Computed values

Crystal & Case & Functional & Remark & O 1s binding energy shift in the initial-state approximation, relative to the O mean in the pristine film [eV] & O 1s binding energy shift without final-state effects, relative to the same atom in the absence of the defect [eV] \\
\hline
amorphous In-Ga oxide (In:Ga = 1:2) & O atom (bonded to 2 In and 2 Ga; 2.46 Å from the defect) at an O vacancy holding one H (charge -1; as H on metal; the missing O was bonded to 1 In and 2 Ga; nearest metals Ga at 1.6 Å, In at 1.7 Å, Ga at 2.1 Å, Ga at 3.2 Å and Ga at 3.8 Å) & r²SCAN & not checked against measurements; a learned potential made the glass; metals trap two of the electrons, and in HSE06 such forms are almost never as stable as charge +1; without the cell's charged background, about 0.2 eV higher per unit of positive charge; with the core hole its sign may differ & -0.32 & -0.23 \\
non-crystalline In–Ga–Zn oxide with [In]:[Ga]:[Zn] = 2:1:3 & O atom (neighbours Ga at 1.85 Å (which has 4 O), Zn at 2.08 Å (4 O), Zn at 2.15 Å (4 O), In at 2.17 Å (6 O); 2.29 Å from the defect) at an O vacancy holding one H (charge +1; as H on metal; the missing O was bonded to 1 Ga and 2 Zn; nearest metals Ga at 1.8 Å, Zn at 1.9 Å, Zn at 2.1 Å, Zn at 2.9 Å and Ga at 3.3 Å) & r²SCAN & not checked against measurements; a learned potential made the glass; without the cell's charged background, about 0.2 eV higher per unit of positive charge; with the core hole its sign may differ & 0.23 & 0.60 \\
a-InZnO (In:Zn = 1:1) & O atom (bonded to 2 In and 2 Zn; 3.79 Å from the defect) at an O vacancy with one H 3.4 Å away (charge -1; as H on metal; the missing O was bonded to 3 In and 1 Zn; the metals nearest to the vacant site are Zn at 1.6 Å, In at 1.9 Å, In at 1.9 Å, In at 2.8 Å and In at 3.4 Å) & r²SCAN & not checked against measurements; a learned potential made the glass; it may ionize in a larger cell; metals trap two of the electrons, and in HSE06 such forms are almost never as stable as charge +1; without the cell's charged background, about 0.2 eV higher per unit of positive charge; with the core hole its sign may differ & -0.39 & 0.01 \\
a-InZnO (In:Zn = 2:1) & O atom (bonded to 2 In and 1 Zn; 2.82 Å from the defect) at an O vacancy with one H 3.7 Å away (charge -1; as H on metal; the missing O was bonded to 1 In and 2 Zn; the metals nearest to the vacant site are Zn at 1.7 Å, In at 1.8 Å, Zn at 1.8 Å, Zn at 3.0 Å and In at 3.4 Å) & r²SCAN & not checked against measurements; a learned potential made the glass; it may ionize in a larger cell; metals trap two of the electrons, and in HSE06 such forms are almost never as stable as charge +1; without the cell's charged background, about 0.2 eV higher per unit of positive charge; with the core hole its sign may differ & -0.56 & -0.16 \\
amorphous Ga-Zn oxide (Ga:Zn = 5:1) & O atom (bonded to 3 Ga; to 2 Ga without the defect; 3.01 Å from the defect) at an O vacancy (charge 0; the missing O was bonded to 3 Ga; nearest metals Ga at 1.3 Å, Ga at 1.4 Å, Ga at 3.0 Å, Ga at 3.2 Å and Ga at 3.5 Å) & r²SCAN & not checked against measurements; a learned potential made the glass; includes a lasting rearrangement of the glass; with the core hole its sign may differ & -0.49 & -0.07 \\
a-InGaO (In:Ga = 1:5) & O atom (bonded to 2 Ga; 2.90 Å from the defect) at an O vacancy holding one H (charge -1; as H on metal; the missing O was bonded to 1 In and 2 Ga; nearest metals Ga at 1.4 Å, Ga at 1.6 Å, In at 2.4 Å, Ga at 2.9 Å and Ga at 3.4 Å) & r²SCAN & not checked against measurements; a learned potential made the glass; metals trap two of the electrons, and in HSE06 such forms are almost never as stable as charge +1; without the cell's charged background, about 0.2 eV higher per unit of positive charge; with the core hole its sign may differ & -1.62 & -0.12 \\
non-crystalline In–Ga–Zn oxide with [In]:[Ga]:[Zn] = 5:1:3 & O atom (bonded to 2 In and 2 Zn; 3.40 Å from the defect) at interstitial H (charge -1; as a hydroxyl; nearest metals Zn at 2.3 Å, Zn at 2.4 Å, In at 2.5 Å, Zn at 2.7 Å and Ga at 2.8 Å) & r²SCAN & not checked against measurements; a learned potential made the glass; the structure isn't a minimum in HSE06; it may ionize in a larger cell; metals trap two of the electrons, and in HSE06 such forms are almost never as stable as charge +1; includes a lasting rearrangement of the glass; without the cell's charged background, about 0.2 eV higher per unit of positive charge; with the core hole its sign may differ & 0.21 & -0.08 \\
a-GaZnO (Ga:Zn = 2:1) & O atom (bonded to 2 Ga and 1 Zn; 3.81 Å from the defect) at interstitial H (charge -1; as a hydroxyl; nearest metals Ga at 2.4 Å, Zn at 2.5 Å, Ga at 2.7 Å, Zn at 2.8 Å and Ga at 2.9 Å) & r²SCAN & not checked against measurements; a learned potential made the glass; metals trap two of the electrons; includes a lasting rearrangement of the glass; without the cell's charged background, about 0.2 eV higher per unit of positive charge; with the core hole its sign may differ & -0.14 & 0.10 \\